Relaxed structures from a DFT study of atomic I adsorbed on Si-terminated PtSi(011) (axes b < a < c) precovered with 6.3 I per nm²

They can include metastable forms and reference structures, such as a clean host or a free molecule. Learned potentials proposed many of the starting structures, and made any amorphous part.

A slab (I11Pt48Si48), relaxed in rev-vdW-DF2 with the first 48 atoms held:
107
Lattice="13.2958 0 0 -5.9615 11.8844 0 0 0 25" pbc="T T F"
Si 6.135 1.099 6
Si 12.101 1.52 6
Si 1.321 4.07 6
Si 7.286 4.491 6
Si -3.494 7.041 6
Si 2.472 7.462 6
Si 4.988 10.012 6
Si -2.342 10.433 6
Pt 3.877 0.831 6.859
Pt 8.06 2.352 6.859
Pt -0.938 3.802 6.859
Pt 3.245 5.323 6.859
Pt 7.544 6.773 6.859
Pt -1.569 8.294 6.859
Pt 2.729 9.744 6.859
Pt 6.912 11.265 6.859
Pt 10.164 0.376 7.21
Pt 1.167 1.826 7.21
Pt 5.35 3.347 7.21
Pt 9.648 4.797 7.21
Pt 0.535 6.318 7.21
Pt 4.834 7.768 7.21
Pt -4.279 9.289 7.21
Pt 0.019 10.739 7.21
Si 7.906 0.108 8.069
Si 10.422 2.658 8.069
Si 3.091 3.079 8.069
Si 5.607 5.629 8.069
Si -1.723 6.051 8.069
Si 0.793 8.601 8.069
Si 6.758 9.022 8.069
Si -4.021 11.572 8.069
Si 4.608 0.151 9.099
Si 7.124 2.701 9.099
Si -0.206 3.122 9.099
Si 2.31 5.672 9.099
Si 8.275 6.093 9.099
Si -2.505 8.643 9.099
Si 3.461 9.065 9.099
Si 5.977 11.615 9.099
Pt 0.567 0.984 9.958
Pt 4.866 2.433 9.958
Pt 9.049 3.955 9.958
Pt 0.051 5.405 9.958
Pt 4.234 6.926 9.958
Pt 8.533 8.376 9.958
Pt -0.58 9.897 9.958
Pt 3.719 11.347 9.958
Pt 6.945 0.468 10.289
Pt 11.165 1.987 10.343
Pt 2.138 3.427 10.268
Pt 6.371 4.926 10.279
Pt -2.68 6.403 10.287
Pt 1.546 7.93 10.328
Pt 5.799 9.377 10.257
Pt -3.272 10.871 10.289
Si 2.868 1.289 11.119
Si 8.918 1.651 11.124
Si 4.126 4.621 11.076
Si 6.53 7.235 11.077
Si -0.701 7.587 11.115
Si 7.782 10.562 11.101
Si -1.974 4.291 11.18
Si 1.702 10.234 11.169
Si 0.728 4.6 12.202
Si 9.202 7.564 12.249
Si -1.608 10.132 12.232
Si 4.407 10.552 12.206
Si -0.473 1.256 12.251
Si 5.537 1.638 12.265
Si 8.02 4.196 12.27
Si 3.229 7.167 12.268
Pt 1.531 2.424 13.048
Pt 5.222 8.356 13.019
Pt -3.979 9.876 13.038
Pt 0.336 11.252 13.008
Pt 5.685 3.946 13.065
Pt 9.967 5.313 13.05
Pt 0.917 6.869 13.12
Pt 10.516 0.929 13.156
Pt 7.875 1.987 13.209
Pt 3.028 4.888 13.159
Pt 7.233 6.379 13.18
Pt -1.75 7.928 13.188
Pt 2.512 9.354 13.247
Pt 6.691 10.859 13.198
Pt 3.558 0.462 13.251
Pt -1.18 3.44 13.28
Si 3.797 2.763 14.139
Si 4.961 6.132 14.105
Si 7.437 8.674 14.105
Si 1.158 0.305 14.219
Si 9.875 3.108 14.202
Si 0.278 9.025 14.166
Si -0.414 5.405 14.515
Si 3.223 11.319 14.51
I 7.115 0.691 15.583
I -2.477 6.692 15.584
I -2.693 10.939 15.687
I 0.097 0.975 16.375
I 4.256 6.59 16.418
I 4.202 2.681 16.6
I 7.756 8.393 16.564
I 4.285 10.612 16.644
I 9.638 3.294 16.682
I 0.701 4.816 16.658
I 0.366 9.019 16.681

A slab (I11Pt48Si48), relaxed in rev-vdW-DF2 with the first 48 atoms held:
107
Lattice="13.2958 0 0 -5.9615 11.8844 0 0 0 25" pbc="T T F"
Si 6.135 1.099 6
Si 12.101 1.52 6
Si 1.321 4.07 6
Si 7.286 4.491 6
Si -3.494 7.041 6
Si 2.472 7.462 6
Si 4.988 10.012 6
Si -2.342 10.433 6
Pt 3.877 0.831 6.859
Pt 8.06 2.352 6.859
Pt -0.938 3.802 6.859
Pt 3.245 5.323 6.859
Pt 7.544 6.773 6.859
Pt -1.569 8.294 6.859
Pt 2.729 9.744 6.859
Pt 6.912 11.265 6.859
Pt 10.164 0.376 7.21
Pt 1.167 1.826 7.21
Pt 5.35 3.347 7.21
Pt 9.648 4.797 7.21
Pt 0.535 6.318 7.21
Pt 4.834 7.768 7.21
Pt -4.279 9.289 7.21
Pt 0.019 10.739 7.21
Si 7.906 0.108 8.069
Si 10.422 2.658 8.069
Si 3.091 3.079 8.069
Si 5.607 5.629 8.069
Si -1.723 6.051 8.069
Si 0.793 8.601 8.069
Si 6.758 9.022 8.069
Si -4.021 11.572 8.069
Si 4.608 0.151 9.099
Si 7.124 2.701 9.099
Si -0.206 3.122 9.099
Si 2.31 5.672 9.099
Si 8.275 6.093 9.099
Si -2.505 8.643 9.099
Si 3.461 9.065 9.099
Si 5.977 11.615 9.099
Pt 0.567 0.984 9.958
Pt 4.866 2.433 9.958
Pt 9.049 3.955 9.958
Pt 0.051 5.405 9.958
Pt 4.234 6.926 9.958
Pt 8.533 8.376 9.958
Pt -0.58 9.897 9.958
Pt 3.719 11.347 9.958
Pt 6.945 0.468 10.288
Pt 11.165 1.988 10.343
Pt 2.139 3.427 10.269
Pt 6.371 4.926 10.279
Pt -2.68 6.404 10.288
Pt 1.546 7.93 10.328
Pt 5.8 9.377 10.258
Pt -3.272 10.87 10.289
Si 2.868 1.288 11.118
Si 8.919 1.651 11.126
Si 4.126 4.621 11.077
Si 6.531 7.235 11.078
Si -0.701 7.587 11.116
Si 7.782 10.562 11.101
Si -1.974 4.291 11.18
Si 1.702 10.234 11.169
Si 0.727 4.6 12.202
Si 9.203 7.565 12.25
Si -1.609 10.132 12.233
Si 4.407 10.551 12.206
Si -0.472 1.256 12.25
Si 5.537 1.639 12.265
Si 8.019 4.197 12.271
Si 3.23 7.168 12.268
Pt 1.529 2.425 13.049
Pt 9.968 5.312 13.05
Pt 5.222 8.357 13.018
Pt -3.979 9.876 13.038
Pt 0.336 11.252 13.008
Pt 5.684 3.948 13.065
Pt 0.917 6.87 13.119
Pt 10.516 0.93 13.154
Pt 7.874 1.988 13.21
Pt 3.026 4.889 13.158
Pt 7.233 6.38 13.181
Pt -1.751 7.928 13.188
Pt 2.513 9.353 13.247
Pt 6.691 10.86 13.198
Pt 3.557 0.463 13.252
Pt -1.18 3.44 13.28
Si 3.795 2.764 14.138
Si 4.96 6.134 14.105
Si 7.437 8.676 14.106
Si 1.157 0.307 14.22
Si 9.876 3.107 14.203
Si 0.278 9.025 14.166
Si -0.414 5.405 14.513
Si 3.223 11.319 14.508
I 7.113 0.693 15.583
I -2.477 6.693 15.585
I -2.695 10.943 15.688
I 0.091 0.98 16.372
I 4.252 6.593 16.417
I 4.199 2.685 16.6
I 7.756 8.391 16.564
I 4.282 10.615 16.645
I 9.637 3.296 16.683
I 0.696 4.821 16.66
I 0.368 9.019 16.68

A slab (I11Pt48Si48), relaxed in rev-vdW-DF2 with the first 48 atoms held:
107
Lattice="13.2958 0 0 -5.9615 11.8844 0 0 0 25" pbc="T T F"
Si 6.135 1.099 6
Si 12.101 1.52 6
Si 1.321 4.07 6
Si 7.286 4.491 6
Si -3.494 7.041 6
Si 2.472 7.462 6
Si 4.988 10.012 6
Si -2.342 10.433 6
Pt 3.877 0.831 6.859
Pt 8.06 2.352 6.859
Pt -0.938 3.802 6.859
Pt 3.245 5.323 6.859
Pt 7.544 6.773 6.859
Pt -1.569 8.294 6.859
Pt 2.729 9.744 6.859
Pt 6.912 11.265 6.859
Pt 10.164 0.376 7.21
Pt 1.167 1.826 7.21
Pt 5.35 3.347 7.21
Pt 9.648 4.797 7.21
Pt 0.535 6.318 7.21
Pt 4.834 7.768 7.21
Pt -4.279 9.289 7.21
Pt 0.019 10.739 7.21
Si 7.906 0.108 8.069
Si 10.422 2.658 8.069
Si 3.091 3.079 8.069
Si 5.607 5.629 8.069
Si -1.723 6.051 8.069
Si 0.793 8.601 8.069
Si 6.758 9.022 8.069
Si -4.021 11.572 8.069
Si 4.608 0.151 9.099
Si 7.124 2.701 9.099
Si -0.206 3.122 9.099
Si 2.31 5.672 9.099
Si 8.275 6.093 9.099
Si -2.505 8.643 9.099
Si 3.461 9.065 9.099
Si 5.977 11.615 9.099
Pt 0.567 0.984 9.958
Pt 4.866 2.433 9.958
Pt 9.049 3.955 9.958
Pt 0.051 5.405 9.958
Pt 4.234 6.926 9.958
Pt 8.533 8.376 9.958
Pt -0.58 9.897 9.958
Pt 3.719 11.347 9.958
Pt 6.937 0.475 10.276
Pt 11.17 1.95 10.267
Pt 2.155 3.453 10.338
Pt 6.365 4.956 10.308
Pt -2.684 6.401 10.274
Pt 1.536 7.902 10.267
Pt -3.289 10.884 10.328
Pt 5.827 9.388 10.362
Si 2.859 1.294 11.13
Si 8.93 1.65 11.085
Si -1.951 4.259 11.072
Si -0.703 7.599 11.075
Si 1.717 10.217 11.079
Si 4.138 4.636 11.157
Si 6.522 7.241 11.198
Si 7.803 10.543 11.241
Si -0.459 1.237 12.204
Si 3.156 7.165 12.173
Si 9.231 7.531 12.179
Si -1.594 10.148 12.247
Si 5.547 1.624 12.262
Si 8.023 4.186 12.256
Si 0.701 4.617 12.276
Si 4.421 10.529 12.266
Pt 10.5 0.96 13.041
Pt 5.661 3.879 13.004
Pt 10.03 5.343 13.042
Pt 0.857 6.921 13.044
Pt 1.508 2.434 13.119
Pt 5.094 8.229 13.052
Pt -3.945 9.751 13.073
Pt 0.403 11.309 13.059
Pt 3.646 0.516 13.211
Pt 7.838 1.898 13.181
Pt -1.244 3.405 13.174
Pt 2.988 4.949 13.25
Pt -1.776 7.853 13.181
Pt 2.434 9.359 13.175
Pt 7.357 6.454 13.288
Pt 6.741 10.99 13.339
Si 9.776 3.13 14.107
Si -1.009 5.697 14.119
Si 0.158 9.097 14.113
Si 2.672 11.639 14.116
Si 3.736 2.818 14.18
Si 4.357 6.474 14.519
Si 8.125 8.35 14.547
Si 0.765 0.7 14.566
I -3.213 11.267 15.631
I 6.405 5.328 15.656
I 6.223 9.598 15.757
I 9.305 3.392 16.536
I -0.432 5.379 16.491
I 9.437 7.573 16.546
I -0.259 9.419 16.546
I 3.144 11.366 16.542
I 3.155 7.176 16.594
I -0.336 1.492 16.656
I 3.956 2.746 16.675

A slab (I11Pt48Si48), relaxed in rev-vdW-DF2 with the first 48 atoms held:
107
Lattice="13.2958 0 0 -5.9615 11.8844 0 0 0 25" pbc="T T F"
Si 6.135 1.099 6
Si 12.101 1.52 6
Si 1.321 4.07 6
Si 7.286 4.491 6
Si -3.494 7.041 6
Si 2.472 7.462 6
Si 4.988 10.012 6
Si -2.342 10.433 6
Pt 3.877 0.831 6.859
Pt 8.06 2.352 6.859
Pt -0.938 3.802 6.859
Pt 3.245 5.323 6.859
Pt 7.544 6.773 6.859
Pt -1.569 8.294 6.859
Pt 2.729 9.744 6.859
Pt 6.912 11.265 6.859
Pt 10.164 0.376 7.21
Pt 1.167 1.826 7.21
Pt 5.35 3.347 7.21
Pt 9.648 4.797 7.21
Pt 0.535 6.318 7.21
Pt 4.834 7.768 7.21
Pt -4.279 9.289 7.21
Pt 0.019 10.739 7.21
Si 7.906 0.108 8.069
Si 10.422 2.658 8.069
Si 3.091 3.079 8.069
Si 5.607 5.629 8.069
Si -1.723 6.051 8.069
Si 0.793 8.601 8.069
Si 6.758 9.022 8.069
Si -4.021 11.572 8.069
Si 4.608 0.151 9.099
Si 7.124 2.701 9.099
Si -0.206 3.122 9.099
Si 2.31 5.672 9.099
Si 8.275 6.093 9.099
Si -2.505 8.643 9.099
Si 3.461 9.065 9.099
Si 5.977 11.615 9.099
Pt 0.567 0.984 9.958
Pt 4.866 2.433 9.958
Pt 9.049 3.955 9.958
Pt 0.051 5.405 9.958
Pt 4.234 6.926 9.958
Pt 8.533 8.376 9.958
Pt -0.58 9.897 9.958
Pt 3.719 11.347 9.958
Pt 6.943 0.464 10.289
Pt 11.159 1.963 10.269
Pt 2.155 3.452 10.328
Pt 6.36 4.932 10.288
Pt -2.694 6.418 10.279
Pt 1.54 7.903 10.258
Pt 5.826 9.386 10.343
Pt -3.277 10.874 10.288
Si 2.855 1.29 11.116
Si 8.921 1.656 11.118
Si -1.96 4.274 11.076
Si 6.532 7.227 11.126
Si -0.702 7.596 11.078
Si 1.711 10.206 11.1
Si 4.144 4.624 11.17
Si 7.814 10.558 11.18
Si -0.455 1.226 12.202
Si 5.537 1.619 12.233
Si 3.215 7.184 12.206
Si -1.606 10.132 12.25
Si 8.037 4.198 12.265
Si 0.718 4.615 12.267
Si 9.21 7.564 12.271
Si 4.428 10.54 12.251
Pt 10.536 0.969 13.049
Pt 5.666 3.859 13.008
Pt 0.887 6.929 13.018
Pt 0.41 11.27 13.037
Pt 1.488 2.414 13.119
Pt 10.036 5.365 13.065
Pt -3.962 9.806 13.05
Pt 3.63 0.505 13.189
Pt -1.228 3.412 13.158
Pt 2.993 4.955 13.247
Pt 7.302 6.444 13.21
Pt -1.782 7.84 13.181
Pt 5.171 8.331 13.155
Pt 2.466 9.365 13.198
Pt 7.874 1.902 13.252
Pt 6.697 10.887 13.28
Si 9.825 3.146 14.139
Si -0.982 5.698 14.105
Si 0.179 9.052 14.105
Si 3.701 2.81 14.167
Si 7.404 8.735 14.203
Si 2.848 11.571 14.219
Si 0.775 0.569 14.514
Si 4.43 6.472 14.51
I 6.484 5.184 15.583
I -3.11 11.186 15.584
I 6.748 1.013 15.688
I -0.255 5.272 16.417
I 3.93 10.919 16.371
I 9.572 3.473 16.6
I 3.328 7.1 16.648
I -0.219 9.21 16.564
I -0.244 1.299 16.66
I 3.655 2.887 16.681
I 7.681 8.606 16.683

A slab (I10Pt48Si48), relaxed in rev-vdW-DF2 with the first 48 atoms held:
106
Lattice="13.2958 0 0 -5.9615 11.8844 0 0 0 25" pbc="T T F"
Si 6.135 1.099 6
Si 12.101 1.52 6
Si 1.321 4.07 6
Si 7.286 4.491 6
Si -3.494 7.041 6
Si 2.472 7.462 6
Si 4.988 10.012 6
Si -2.342 10.433 6
Pt 3.877 0.831 6.859
Pt 8.06 2.352 6.859
Pt -0.938 3.802 6.859
Pt 3.245 5.323 6.859
Pt 7.544 6.773 6.859
Pt -1.569 8.294 6.859
Pt 2.729 9.744 6.859
Pt 6.912 11.265 6.859
Pt 10.164 0.376 7.21
Pt 1.167 1.826 7.21
Pt 5.35 3.347 7.21
Pt 9.648 4.797 7.21
Pt 0.535 6.318 7.21
Pt 4.834 7.768 7.21
Pt -4.279 9.289 7.21
Pt 0.019 10.739 7.21
Si 7.906 0.108 8.069
Si 10.422 2.658 8.069
Si 3.091 3.079 8.069
Si 5.607 5.629 8.069
Si -1.723 6.051 8.069
Si 0.793 8.601 8.069
Si 6.758 9.022 8.069
Si -4.021 11.572 8.069
Si 4.608 0.151 9.099
Si 7.124 2.701 9.099
Si -0.206 3.122 9.099
Si 2.31 5.672 9.099
Si 8.275 6.093 9.099
Si -2.505 8.643 9.099
Si 3.461 9.065 9.099
Si 5.977 11.615 9.099
Pt 0.567 0.984 9.958
Pt 4.866 2.433 9.958
Pt 9.049 3.955 9.958
Pt 0.051 5.405 9.958
Pt 4.234 6.926 9.958
Pt 8.533 8.376 9.958
Pt -0.58 9.897 9.958
Pt 3.719 11.347 9.958
Pt 6.947 0.466 10.286
Pt 11.156 1.959 10.313
Pt 2.132 3.434 10.295
Pt 6.366 4.924 10.272
Pt -2.686 6.414 10.27
Pt 1.554 7.921 10.272
Pt 5.818 9.39 10.284
Pt -3.28 10.879 10.283
Si 2.843 1.291 11.115
Si 8.922 1.641 11.123
Si -1.97 4.274 11.095
Si 4.124 4.62 11.092
Si 6.535 7.234 11.083
Si -0.691 7.593 11.078
Si 1.716 10.221 11.152
Si 7.797 10.568 11.161
Si -0.474 1.221 12.227
Si 5.533 1.647 12.247
Si -1.596 10.11 12.236
Si 4.418 10.555 12.228
Si 8.028 4.21 12.288
Si 0.716 4.602 12.268
Si 3.236 7.184 12.268
Si 9.208 7.551 12.281
Pt 0.914 6.921 13.031
Pt 5.228 8.365 13.046
Pt -3.94 9.819 13.005
Pt 0.355 11.255 12.999
Pt 1.494 2.398 13.124
Pt 5.67 3.954 13.062
Pt 10.036 5.369 13.062
Pt 3.614 0.479 13.181
Pt 10.501 0.927 13.164
Pt 7.849 1.969 13.189
Pt -1.237 3.404 13.181
Pt 3.004 4.893 13.167
Pt 7.237 6.38 13.183
Pt -1.763 7.832 13.179
Pt 2.498 9.365 13.257
Pt 6.711 10.882 13.289
Si 3.762 2.755 14.129
Si -0.972 5.697 14.109
Si 4.949 6.136 14.101
Si 7.463 8.695 14.126
Si 0.221 9.051 14.118
Si 9.798 3.148 14.155
Si 0.817 0.538 14.514
Si 3.193 11.331 14.516
I 7.119 0.725 15.613
I -3.113 11.118 15.604
I -0.208 5.278 16.415
I 4.123 6.562 16.388
I 9.369 3.688 16.54
I 7.982 8.035 16.465
I -0.195 1.354 16.638
I 4.113 2.684 16.601
I -0.145 9.165 16.59
I 4.265 10.556 16.629
